r2SCAN run on Ta5Co2C5 [I4/mmm] (remark: the magnetic order is undecided) finished: max. atomic moment = 1.74 μ_B, saturation magnetization = 0.29 T, magnitude of the spin polarization at the Fermi level = 15 %, energy of the lowest non-ferromagnetic order relative to the ferromagnetic state = 1 meV per magnetic atom
r2SCAN+rVV10 run on CaMoO3 [Imma] finished: theoretical density = 5.15 g/cm3, atomisation energy per atom = 6.00 eV atom⁻¹, total density of states (TDOS) at EF = 0.311 per eV per atom [experimental value: CaMoO3 (perovskite type, Pnma): density 5.171 g/cm³ (X-ray cell volume)]
PBEsol run on Ti4MnNi3Pb2Sb2 [Cmm2] finished: atomic volume = 17.4 Å³/atom
r2SCAN+DMFT at 600 K, paramagnetic run on CuMnS4 [P2_1/c], double counting: following, bands: r2scan, kelvin: 600 finished: DMFT gap in the paramagnetic phase = 0.0 eV, largest long-lived local moment of the paramagnet along a single axis from dynamical mean-field theory = 4.26 μ_B, highest DMFT-calculated instantaneous local moment along the quantization axis = 4.36 μ_B
r2SCAN run on AlSi3C3N [P3m1], (11-20) facet finished: ionization potential (IP) = 5.06 eV
r2SCAN run on Ti2CrSn4 [P-1], no spin finished: theoretical density = 7.21 g/cm3, atomisation energy per atom = 3.78 eV atom⁻¹, total density of states (TDOS) at EF = 0.634 per eV per atom
HSE06+D3 run on PtTiF7 [C2/c] finished: ΔEf = -2.44 eV atom⁻¹
r2SCAN run on Mn3GeN [Cmcm] finished: max. atomic moment = 3.39 μ_B, saturation magnetization = 0.00 T, magnitude of the spin polarization at the Fermi level = 0.00 %, energy of the lowest non-ferromagnetic order relative to the ferromagnetic state = -146 meV per magnetic atom [experimental value: Mn3GeN (T4 tetragonal, I4/mcm): saturation moment per atom 0.158 μB (approximate, extrapolated to 0 K and infinite field)]
r2SCAN run on Y2HfSi [I4/mmm] finished: ΔEf = -0.25 eV atom⁻¹
r2SCAN+rVV10 run on Zr2SnO6 [P-3m1] finished: atomic volume = 10.9 Å³/atom
r2SCAN+U run on Na3Cu3O4 [C2/m] finished: modulus of rigidity = 35 GPa, E = 90 GPa
r2SCAN run on Li7O2 [P-3m1] (remark: the magnetic order is undecided) finished: magnetic moment per atom = 0.04 Bohr magnetons per atom
r2SCAN+U run on Ru2VO6 [P-421m] (remark: the magnetic order is undecided) finished: max. atomic moment = 0.89 μ_B, saturation magnetization = 0.13 T, magnitude of the spin polarization at the Fermi level = 39 %
r2SCAN run on Gd2TaO5 [Pnma] finished: atomic volume = 14.1 Å³/atom
r2SCAN+rVV10 run on Au2SnMoS6 [Pm] finished: theoretical density = 6.13 g/cm3, energy above the convex hull of competing phases = 104 meV atom⁻¹, atomisation energy per atom = 3.94 eV atom⁻¹
r2SCAN+rVV10 run on TaO2(NO3) [Cmcm] finished: ΔEf = -1.57 eV atom⁻¹